[HSEsol] tetragonal TiTa2Ge2(100) slab (#127), 6.7 Å thick film: work function φ = 4.35 eV
[DFT (PBEsol)] tetragonal In4GaP5(100) slab (#82), 9.1 Å thick film: VBM depth below vacuum = 4.67 eV
[HSE06 hybrid DFT] rhombohedral SrIr2CuGa4(11-20) slab (#166), 4.2 Å thick film (remark: doubtful: it includes the strain energy of another functional's geometry): surface energy per unit area = 1.01 J/m^2
[rev-vdW-DF2] tetragonal La5As4Bi(110) slab (#139), 9.3 Å thick film (remark: doubtful: it includes the strain energy of another functional's geometry): surface energy per unit area = 0.69 J/m^2